YMgCd₂ (Fm-3m); r2SCAN; phonon-limited resistivity at 300 K along the most conductive direction (r2SCAN): 11.02 uOhm cm; resistivity ratio of the least conductive to the most conductive direction at the r2SCAN level: 1; electrical resistivity due to phonon scattering at 77 K, calculated with Ziman's formula and the r2SCAN functional: 2.16 uOhm cm; temperature coefficient of resistivity (TCR) due to electron-phonon scattering at 300 K, calculated with r2SCAN: 0.35 % per K; Drude relaxation time at 300 K (r2SCAN): 15.3 fs; plasma energy ħω_p (r2SCAN): 5.38 eV
CsCl-type LaIn (Pm-3m); r2SCAN; phonon-limited resistivity at 300 K along the most conductive direction (r2SCAN): 46.01 uOhm cm; resistivity ratio of the least conductive to the most conductive direction at the r2SCAN level: 1; electrical resistivity due to phonon scattering at 77 K, calculated with Ziman's formula and the r2SCAN functional: 10.65 uOhm cm; temperature coefficient of resistivity (TCR) due to electron-phonon scattering at 300 K, calculated with r2SCAN: 0.339 % per K; Drude relaxation time at 300 K (r2SCAN): 10.6 fs; plasma energy ħω_p (r2SCAN): 3.17 eV
Lu₂PS (P4/mmm); r2SCAN; phonon-limited resistivity at 300 K along the most conductive direction (r2SCAN): 13.93 uOhm cm; resistivity ratio of the least conductive to the most conductive direction at the r2SCAN level: 1.13; electrical resistivity due to phonon scattering at 77 K, calculated with Ziman's formula and the r2SCAN functional: 2.48 uOhm cm; temperature coefficient of resistivity (TCR) due to electron-phonon scattering at 300 K, calculated with r2SCAN: 0.366 % per K; Drude relaxation time at 300 K (r2SCAN): 11.0 fs; plasma energy ħω_p (r2SCAN): 5.42 eV
Ac₃InN (Pm-3m); r2SCAN; phonon-limited resistivity at 300 K along the most conductive direction (r2SCAN): 40.46 uOhm cm; resistivity ratio of the least conductive to the most conductive direction at the r2SCAN level: 1; electrical resistivity due to phonon scattering at 77 K, calculated with Ziman's formula and the r2SCAN functional: 7.38 uOhm cm; temperature coefficient of resistivity (TCR) due to electron-phonon scattering at 300 K, calculated with r2SCAN: 0.36 % per K; Drude relaxation time at 300 K (r2SCAN): 12.5 fs; plasma energy ħω_p (r2SCAN): 3.12 eV
Heusler ScCu₂Ga (Fm-3m); r2SCAN; phonon-limited resistivity at 300 K along the most conductive direction (r2SCAN): 17.49 uOhm cm; resistivity ratio of the least conductive to the most conductive direction at the r2SCAN level: 1; electrical resistivity due to phonon scattering at 77 K, calculated with Ziman's formula and the r2SCAN functional: 3.24 uOhm cm; phonon-limited temperature coefficient of resistivity α (300 K): 0.355 % per K; Drude relaxation time at 300 K (r2SCAN): 10.7 fs; plasma energy ħω_p (r2SCAN): 5.10 eV
ordered Ta₀.₅Nb₀.₅Tc (Fm-3m); r2SCAN; phonon-limited resistivity at 300 K along the most conductive direction (r2SCAN): 4.44 uOhm cm; resistivity ratio of the least conductive to the most conductive direction at the r2SCAN level: 1; electrical resistivity due to phonon scattering at 77 K, calculated with Ziman's formula and the r2SCAN functional: 0.50 uOhm cm; temperature coefficient of resistivity (TCR) due to electron-phonon scattering at 300 K, calculated with r2SCAN: 0.38 % per K; electron momentum relaxation time at 300 K (Drude model): 34.3 fs; plasma energy ħω_p (r2SCAN): 5.67 eV
Li₂PdGe (F-43m); r2SCAN; phonon-limited resistivity at 300 K along the most conductive direction (r2SCAN): 10.51 uOhm cm; resistivity ratio of the least conductive to the most conductive direction at the r2SCAN level: 1; electrical resistivity due to phonon scattering at 77 K, calculated with Ziman's formula and the r2SCAN functional: 1.80 uOhm cm; temperature coefficient of resistivity (TCR) due to electron-phonon scattering at 300 K, calculated with r2SCAN: 0.37 % per K; Drude relaxation time at 300 K (r2SCAN): 8.4 fs; plasma energy ħω_p (r2SCAN): 7.46 eV
ThSnS (P4/nmm); r2SCAN; phonon-limited resistivity at 300 K along the most conductive direction (r2SCAN): 9.15 uOhm cm; resistivity ratio of the least conductive to the most conductive direction at the r2SCAN level: 13.01; electrical resistivity due to phonon scattering at 77 K, calculated with Ziman's formula and the r2SCAN functional: 2.23 uOhm cm; temperature coefficient of resistivity (TCR) due to electron-phonon scattering at 300 K, calculated with r2SCAN: 0.36 % per K; electron momentum relaxation time at 300 K (Drude model): 17.9 fs; plasma energy ħω_p (r2SCAN): 4.54 eV
Hf2TcIr (Fm-3m); r2SCAN; phonon-limited resistivity at 300 K along the most conductive direction (r2SCAN): 7.08 uOhm cm; resistivity ratio of the least conductive to the most conductive direction at the r2SCAN level: 1; electrical resistivity due to phonon scattering at 77 K, calculated with Ziman's formula and the r2SCAN functional: 1.00 uOhm cm; temperature coefficient of resistivity (TCR) due to electron-phonon scattering at 300 K, calculated with r2SCAN: 0.367 % per K; Drude relaxation time at 300 K (r2SCAN): 60.4 fs; plasma energy ħω_p (r2SCAN): 3.38 eV
LaCoSiH (P4/nmm); r2SCAN; phonon-limited resistivity at 300 K along the most conductive direction (r2SCAN): 34.31 uOhm cm; resistivity ratio of the least conductive to the most conductive direction at the r2SCAN level: 1.4; electrical resistivity due to phonon scattering at 77 K, calculated with Ziman's formula and the r2SCAN functional: 5.35 uOhm cm; phonon-limited temperature coefficient of resistivity α (300 K): 0.40 % per K; Drude relaxation time at 300 K (r2SCAN): 11.7 fs; plasma energy ħω_p (r2SCAN): 3.32 eV
LiPd₂CuH (P4/mmm); r2SCAN; phonon-limited resistivity at 300 K along the most conductive direction (r2SCAN): 7.66 uOhm cm; resistivity ratio of the least conductive to the most conductive direction at the r2SCAN level: 2.2; electrical resistivity due to phonon scattering at 77 K, calculated with Ziman's formula and the r2SCAN functional: 0.86 uOhm cm; phonon-limited temperature coefficient of resistivity α (300 K): 0.46 % per K; Drude relaxation time at 300 K (r2SCAN): 13.1 fs; plasma energy ħω_p (r2SCAN): 5.56 eV
Nb₂Zn₅Ga (I4/mmm); r2SCAN; phonon-limited resistivity at 300 K along the most conductive direction (r2SCAN): 9.29 uOhm cm; resistivity ratio of the least conductive to the most conductive direction at the r2SCAN level: 1.08; phonon-limited electrical resistivity at 77 K from the Ziman formula: 1.19 uOhm cm; temperature coefficient of resistivity (TCR) due to electron-phonon scattering at 300 K, calculated with r2SCAN: 0.37 % per K; Drude relaxation time at 300 K (r2SCAN): 24.6 fs; plasma energy ħω_p (r2SCAN): 4.57 eV
LiNiAl₂ (Fm-3m); r2SCAN; phonon-limited resistivity at 300 K along the most conductive direction (r2SCAN): 4.93 uOhm cm; resistivity ratio of the least conductive to the most conductive direction at the r2SCAN level: 1; electrical resistivity due to phonon scattering at 77 K, calculated with Ziman's formula and the r2SCAN functional: 0.43 uOhm cm; temperature coefficient of resistivity (TCR) due to electron-phonon scattering at 300 K, calculated with r2SCAN: 0.414 % per K; Drude relaxation time at 300 K (r2SCAN): 20.6 fs; plasma energy ħω_p (r2SCAN): 6.94 eV
BaPd5 (P6/mmm); r2SCAN; phonon-limited resistivity at 300 K along the most conductive direction (r2SCAN): 22.21 uOhm cm; resistivity ratio of the least conductive to the most conductive direction at the r2SCAN level: 1.45; electrical resistivity due to phonon scattering at 77 K, calculated with Ziman's formula and the r2SCAN functional: 5.79 uOhm cm; temperature coefficient of resistivity (TCR) due to electron-phonon scattering at 300 K, calculated with r2SCAN: 0.34 % per K; electron momentum relaxation time at 300 K (Drude model): 10.0 fs; plasma energy ħω_p (r2SCAN): 4.19 eV
Sc₂AsSe (R-3m); r2SCAN; phonon-limited resistivity at 300 K along the most conductive direction (r2SCAN): 17.68 uOhm cm; resistivity ratio of the least conductive to the most conductive direction at the r2SCAN level: 1.26; electrical resistivity due to phonon scattering at 77 K, calculated with Ziman's formula and the r2SCAN functional: 2.25 uOhm cm; temperature coefficient of resistivity (TCR) due to electron-phonon scattering at 300 K, calculated with r2SCAN: 0.38 % per K; Drude relaxation time at 300 K (r2SCAN): 12.4 fs; plasma energy ħω_p (r2SCAN): 4.57 eV
Rb₂K₅BH₄ (I-4m2); r2SCAN; phonon-limited resistivity at 300 K along the most conductive direction (r2SCAN): 8.57 uOhm cm; resistivity ratio of the least conductive to the most conductive direction at the r2SCAN level: 58.46; electrical resistivity due to phonon scattering at 77 K, calculated with Ziman's formula and the r2SCAN functional: 2.88 uOhm cm; temperature coefficient of resistivity (TCR) due to electron-phonon scattering at 300 K, calculated with r2SCAN: 0.341 % per K; Drude relaxation time at 300 K (r2SCAN): 42.6 fs; plasma energy ħω_p (r2SCAN): 3.00 eV
NiPd2Be3 (P4/mmm); r2SCAN; phonon-limited resistivity at 300 K along the most conductive direction (r2SCAN): 7.15 uOhm cm; resistivity ratio of the least conductive to the most conductive direction at the r2SCAN level: 1.47; electrical resistivity due to phonon scattering at 77 K, calculated with Ziman's formula and the r2SCAN functional: 0.94 uOhm cm; temperature coefficient of resistivity (TCR) due to electron-phonon scattering at 300 K, calculated with r2SCAN: 0.41 % per K; Drude relaxation time at 300 K (r2SCAN): 17.1 fs; plasma energy ħω_p (r2SCAN): 5.98 eV
B1 YP; r2SCAN; phonon-limited resistivity at 300 K along the most conductive direction (r2SCAN): 34.57 uOhm cm; resistivity ratio of the least conductive to the most conductive direction at the r2SCAN level: 1; phonon-limited electrical resistivity at 77 K from the Ziman formula: 2.63 uOhm cm; temperature coefficient of resistivity (TCR) due to electron-phonon scattering at 300 K, calculated with r2SCAN: 0.41 % per K; Drude relaxation time at 300 K (r2SCAN): 49.6 fs; plasma energy ħω_p (r2SCAN): 1.69 eV
YCdSn (I4/mmm); r2SCAN; phonon-limited resistivity at 300 K along the most conductive direction (r2SCAN): 13.89 uOhm cm; resistivity ratio of the least conductive to the most conductive direction at the r2SCAN level: 2.7; electrical resistivity due to phonon scattering at 77 K, calculated with Ziman's formula and the r2SCAN functional: 3.26 uOhm cm; temperature coefficient of resistivity (TCR) due to electron-phonon scattering at 300 K, calculated with r2SCAN: 0.351 % per K; electron momentum relaxation time at 300 K (Drude model): 20.4 fs; plasma energy ħω_p (r2SCAN): 3.70 eV
CsNi₂In₉ (P6/mmm); r2SCAN; phonon-limited resistivity at 300 K along the most conductive direction (r2SCAN): 15.91 uOhm cm
CsCo₂As₂ (I4/mmm); r2SCAN; phonon-limited resistivity at 300 K along the most conductive direction (r2SCAN): 15.36 uOhm cm
Zr₃Al (Pm-3m); r2SCAN; phonon-limited resistivity at 300 K along the most conductive direction (r2SCAN): 36.51 uOhm cm
Li₄TaB₄ (P-3m1); r2SCAN; phonon-limited resistivity at 300 K along the most conductive direction (r2SCAN): 8.80 uOhm cm; resistivity ratio of the least conductive to the most conductive direction at the r2SCAN level: 6.01; electrical resistivity due to phonon scattering at 77 K, calculated with Ziman's formula and the r2SCAN functional: 1.08 uOhm cm; temperature coefficient of resistivity (TCR) due to electron-phonon scattering at 300 K, calculated with r2SCAN: 0.44 % per K; Drude relaxation time at 300 K (r2SCAN): 16.7 fs; plasma energy ħω_p (r2SCAN): 4.91 eV
La₃TlN (Pm-3m); r2SCAN; phonon-limited resistivity at 300 K along the most conductive direction (r2SCAN): 41.94 uOhm cm; resistivity ratio of the least conductive to the most conductive direction at the r2SCAN level: 1; electrical resistivity due to phonon scattering at 77 K, calculated with Ziman's formula and the r2SCAN functional: 7.26 uOhm cm; temperature coefficient of resistivity (TCR) due to electron-phonon scattering at 300 K, calculated with r2SCAN: 0.365 % per K; Drude relaxation time at 300 K (r2SCAN): 12.3 fs; plasma energy ħω_p (r2SCAN): 3.08 eV
LuCu₂Si₂ (I4/mmm); r2SCAN; phonon-limited resistivity at 300 K along the most conductive direction (r2SCAN): 9.48 uOhm cm; resistivity ratio of the least conductive to the most conductive direction at the r2SCAN level: 1.18; electrical resistivity due to phonon scattering at 77 K, calculated with Ziman's formula and the r2SCAN functional: 1.40 uOhm cm; temperature coefficient of resistivity (TCR) due to electron-phonon scattering at 300 K, calculated with r2SCAN: 0.384 % per K; Drude relaxation time at 300 K (r2SCAN): 20.8 fs; plasma energy ħω_p (r2SCAN): 4.85 eV
perovskite-type ScRh₃B; r2SCAN; phonon-limited resistivity at 300 K along the most conductive direction (r2SCAN): 27.82 uOhm cm; resistivity ratio of the least conductive to the most conductive direction at the r2SCAN level: 1; electrical resistivity due to phonon scattering at 77 K, calculated with Ziman's formula and the r2SCAN functional: 4.50 uOhm cm; temperature coefficient of resistivity (TCR) due to electron-phonon scattering at 300 K, calculated with r2SCAN: 0.365 % per K; Drude relaxation time at 300 K (r2SCAN): 12.7 fs; plasma energy ħω_p (r2SCAN): 3.72 eV
TiRe2 (I4/mmm); r2SCAN; phonon-limited resistivity at 300 K along the most conductive direction (r2SCAN): 9.29 uOhm cm; resistivity ratio of the least conductive to the most conductive direction at the r2SCAN level: 1.58; electrical resistivity due to phonon scattering at 77 K, calculated with Ziman's formula and the r2SCAN functional: 1.24 uOhm cm; temperature coefficient of resistivity (TCR) due to electron-phonon scattering at 300 K, calculated with r2SCAN: 0.38 % per K; electron momentum relaxation time at 300 K (Drude model): 14.0 fs; plasma energy ħω_p (r2SCAN): 5.76 eV
NbAlB4 (P6/mmm); r2SCAN; phonon-limited resistivity at 300 K along the most conductive direction (r2SCAN): 7.15 uOhm cm; resistivity ratio of the least conductive to the most conductive direction at the r2SCAN level: 1.54; electrical resistivity due to phonon scattering at 77 K, calculated with Ziman's formula and the r2SCAN functional: 0.46 uOhm cm; phonon-limited temperature coefficient of resistivity α (300 K): 0.489 % per K; Drude relaxation time at 300 K (r2SCAN): 27.2 fs; plasma energy ħω_p (r2SCAN): 4.71 eV
Th2B3C2 (Cmmm); r2SCAN; phonon-limited resistivity at 300 K along the most conductive direction (r2SCAN): 18.48 uOhm cm; resistivity ratio of the least conductive to the most conductive direction at the r2SCAN level: 1.42; electrical resistivity due to phonon scattering at 77 K, calculated with Ziman's formula and the r2SCAN functional: 2.03 uOhm cm; temperature coefficient of resistivity (TCR) due to electron-phonon scattering at 300 K, calculated with r2SCAN: 0.429 % per K; Drude relaxation time at 300 K (r2SCAN): 11.6 fs; plasma energy ħω_p (r2SCAN): 4.54 eV
Ti3CdN (Pm-3m); r2SCAN; phonon-limited resistivity at 300 K along the most conductive direction (r2SCAN): 55.32 uOhm cm; resistivity ratio of the least conductive to the most conductive direction at the r2SCAN level: 1; electrical resistivity due to phonon scattering at 77 K, calculated with Ziman's formula and the r2SCAN functional: 6.61 uOhm cm; temperature coefficient of resistivity (TCR) due to electron-phonon scattering at 300 K, calculated with r2SCAN: 0.389 % per K; Drude relaxation time at 300 K (r2SCAN): 10.7 fs; plasma energy ħω_p (r2SCAN): 2.88 eV
BaPdPb3 (I4mm); r2SCAN; phonon-limited resistivity at 300 K along the most conductive direction (r2SCAN): 24.00 uOhm cm
MoNiP₂ (P6₃/mmc); r2SCAN; phonon-limited resistivity at 300 K along the most conductive direction (r2SCAN): 21.55 uOhm cm